Computed values

[DFT (PBEsol)] CsNaSnN2 (No. 115): volume per atom = 22 Å³ per atom
[SevenNet-0 (machine-learned potential)] Hf2Au3Ga3 (No. 38) (remark: doubtful: it relaxed to a cell whose proportions differ from the given one's by over 8%): volume per atom = 18 Å³ per atom